Computed values

| Formula | Symmetry | System | Method | Result |
|---|---|---|---|---|
| monoclinic Ni$_{4}$O$_{3}$ | #10 | - | DFT (r2SCAN) | crystallographic density D$_{x}$ 6.99 g cm⁻³; energy relative to competing phases 162 meV/atom; atomisation energy per atom 4.72 eV per atom; density of states at the Fermi energy 0.11 per eV per atom |
| cubic Na$_{3}$Ga$_{3}$W$_{2}$O$_{12}$ | #230 | element: Na | DFT (r2SCAN) | binding energy of the most weakly bound Na atom 5.42 eV; potential vs. Na metal for removing the least tightly bound Na atom 5.42 V; decrease in cell volume on removing the least strongly bound Na atom -3.7 Å3; M$_{tot}$(cell with one Na atom removed) − M$_{tot}$(pristine cell) 1 μB; potential at which sodium deinsertion begins 5.42 V |
| ScTi5N3 | C2/m | (100) surface | DFT (r2SCAN) | E$_{surf}$ 1.68 J/m2 |
| orthorhombic ZnBe$_{3}$Se$_{4}$ | #31 | - | DFT (r2SCAN) | bulk modulus 75 GPa |
| tetragonal MnAl$_{2}$ | #139 | nonmagnetic calculation | DFT (r2SCAN) | V/N 12.9 Å3/atom |
| rhombohedral ScZr$_{3}$Fe$_{2}$Al$_{6}$ | #160 | - | DFT (r2SCAN) | heat of formation -0.49 eV per atom |
| triclinic Ba$_{3}$ZnV$_{4}$(PO$_{4}$)$_{8}$ | #1 | - | r²SCAN+U | bulk modulus 61 GPa |
| BaSrRu4As4 | P4/mmm | - | DFT (r2SCAN) | heat of formation -0.79 eV per atom |